First-principles data

When a Si vacancy (charge 0; 7.7 Å into the Si from the interface; nearest its centre are Si at 1.9 Å, Si at 2.0 Å and Si at 2.1 Å) in a stack of SiO2-covered Si(001) strained by 1.5% in biaxial compression is calculated with PBEsol on HSE06 geometries (remark: atoms' shifts narrowly missed their lab check; one small model of the interface), the defect-induced initial-state Si 2p binding-energy shift averaged over 6 atoms 3.8 Å from the defect center (lower-valued of 2 site types at that distance) is -0.04 eV, the defect-induced Si 2p core-level binding energy shift (initial-state approximation, single atom at 3.8 Å from the defect centre, higher-valued of 2 groups there) is 0.01 eV, the Si 2p ΔBE due to the defect (initial state, single atom, r = 3.9 Å from the defect centre) is -0.05 eV and the Si 2p ΔBE due to the defect (initial state, single atom, r = 4.3 Å from the defect centre) is -0.02 eV.